DFT results

Within r²SCAN, rock-salt HfN [Fm-3m] (remark: doubtful: it includes the strain energy of another functional's geometry) is found to have a formation energy of -2.0 eV/atom. As measured, it has a formation enthalpy of -88.24 kcal/mol (cubic). Within HSE, the (1 0 0) facet of LaCuOS (lanthanum copper oxysulfide) [P4/nmm] (7.9 Å thick film) is found to have an EA of 1.8 eV. A neutral vacant oxygen site (Va(O)) (site 1 of 2) in Mg2GeSiO6 [R3] (40-atom simulation cell) was studied in revPBE, where its calculated largest eigenvalue gap in the neighborhood of the Fermi level equals 3.466 eV and its calculated ε(lowest unoccupied) − ε(highest occupied) equals 3.466 eV. Within r²SCAN, an IrPtSi2(0 1 0) slab [P2_1/m] (5.3 Å thick film) is found to have a workfunction of 4.9 eV. Within PBE+D3(BJ), a 2D sheet of VSnS4 [P2/m] (number of layers: 2) is found to have a maximum local spin moment of 0.830 Bohr magnetons. Within TPSS, Ni2Al5 [C2/m] is found to have an electronic DOS in a window of about ±0.4 eV centered on the Fermi energy of 0.340 states/eV per atom. The (11-20) surface of SiGe [R3m] (13.9 Å film, hydrogen-capped) was studied in PET-OMat-S (machine-learned potential), where its E_surf with the bulk solid and H2 molecules as reference states equals 0.158 J/m². Within MACE-MPA-0 (machine-learned potential), Ti2RuAl3 [I-4m2] is found to have a GH of 65.32 GPa, a VRH Young's modulus of 166.6 GPa, a single-crystal elastic constant C11 of 192.2 GPa, a single-crystal elastic constant C12 of 80.96 GPa, a single-crystal elastic constant C13 of 102.8 GPa and a single-crystal elastic constant C33 of 155.2 GPa.